Formula & Space group & System & Functional & Remark & Defect formation energy [eV] \\
\hline
FePt4Pd4 intermetallic & I4/mmm & neutral interstitial carbon (C_i), vs. pure elements, 27 atoms/cell & GGA-PBEsol & - & 1.5 \\
YTlSeTe & P-6m2 & neutral Se vacancy, 32-atom cell, from the pure elements & GGA-PBEsol & - & 3.9 \\
MgZn7S7Te & P1 & neutral sulfur-site vacancy (V_S) (site 6 of 7), vs. pure elements, 32 atoms/cell & HSE & - & 4.0 \\
lithium iron bromide (Li2FeBr4) & Cmmm & neutral lithium-site vacancy (V_Li), vs. pure elements, 28 atoms/cell & GGA-PBEsol & - & 2.1 \\
K3TcC4N4O2 & P-1 & neutral K vacancy (4-fold site), 28-atom cell, from the pure elements & r²SCAN & - & 5.0 \\
palladium selenide (Pd2Se3) & - & neutral palladium on the selenium site (Pd_Se) (3-fold site) in a sheet, 20-atom cell, Pd-rich growth conditions & GGA-PBEsol & - & 1.5 \\
Rb2KAu3Bi2 & R-3m & neutral Au vacancy, 32-atom cell, from the pure elements & r²SCAN+D4+SOC & doubtful: it includes the strain energy of another functional's geometry & 0.4 \\
Zr2Ge & P31m & neutral Ge vacancy (site 1 of 2), 27-atom cell, Ge-rich & HSE & doubtful: it includes the strain energy of another functional's geometry & 3.9 \\